{"compound": "Co3In2O8", "space_group": "C2/m, no. 12", "method": "r²SCAN+U", "44 component of the elastic stiffness tensor in Voigt notation [GPa]": 90.1, "55 component of the elastic stiffness tensor in Voigt notation [GPa]": 78.8, "66 component of the elastic stiffness tensor in Voigt notation [GPa]": 42.6, "15 component of the elastic stiffness tensor in Voigt notation [GPa]": 10.9, "25 component of the elastic stiffness tensor in Voigt notation [GPa]": 1.2, "35 component of the elastic stiffness tensor in Voigt notation [GPa]": -25.9}
{"compound": "La5InAl5", "space_group": "P-6m2", "method": "r²SCAN", "electron occupation of the 5p subshell per indium atom": 2.2, "indium 5p band centre (filled states only, Fermi level at zero) [eV]": -1.06, "electron occupation of the 3p subshell per aluminum atom": 2.1, "aluminum 3p band centre (filled states only, Fermi level at zero) [eV]": -2.59}
{"compound": "AgMnO3", "space_group": "Cmmm, no. 65", "method": "r²SCAN+U", "abs. cross section per particle volume (small sphere in water, 400–700 nm) [μm²/μm³]": 13, "abs. cross section per particle volume (small sphere in water, 700–1350 nm) [μm²/μm³]": 4.2}
{"compound": "SrMgAsF", "space_group": "P4/nmm", "method": "r²SCAN", "bulk modulus divided by modulus of rigidity": 1.65, "P-wave velocity V_P [km/s]": 4.81, "transverse sound velocity [km/s]": 2.78, "average sound velocity [km/s]": 3.09, "Debye temperature T_D [K]": 335, "κ_ph,min [W/mK]": 0.76}
{"compound": "C15H11NO2S6", "space_group": "P-1", "method": "r²SCAN+rVV10 shifted to the HSE06 gap", "index of refraction at 589 nm along a principal axis tilted 52° from a": 1.80, "index of refraction at 589 nm along a principal axis tilted 41° from a": 2.07, "refractive index (589 nm, 29° from c)": 2.30}
{"compound": "LaAgIn2", "space_group": "I4/mmm", "method": "r²SCAN", "ħω_p (intraband, unscreened) [eV]": 4.10, "minimum principal-axis bare plasma energy ħω_p,min [eV]": 3.31, "lowest volume plasmon energy E_p [eV]": 11.51, "localised surface plasmon Q factor (−ε_1/ε_2) for 633 nm light": 0.69, "percentage of solar radiation absorbed by an opaque slab [%]": 33, "fraction of daylight transmitted by a 10-nm-thick film [%]": 26}
{"compound": "Mg3In3Sn2", "space_group": "Pmmm, no. 47", "method": "r²SCAN", "⟨V_Bader⟩(Mg) [Å3]": 8.3, "⟨V_Bader⟩(In) [Å3]": 31.0, "⟨V_Bader⟩(Sn) [Å3]": 36.9}
{"compound": "Sc4SbSe2", "space_group": "Cmcm, no. 63", "method": "r²SCAN", "⟨V_Bader⟩(Sc) [Å3]": 14.0, "⟨V_Bader⟩(Sb) [Å3]": 40.8, "⟨V_Bader⟩(Se) [Å3]": 29.6}